HSE06 predicts that Fe on Ga's site with added H near the interface of amorphous SiO2 on amorphous InGaZnO4 (2.6 Å into the amorphous InGaZnO4 from interface 1) (remark: one site in one model; this method missed its lab check) has an isotropic hyperfine coupling constant A$_{iso}$ of the 57Fe nucleus with the most spin density, charge state 0 of -18.0 MHz.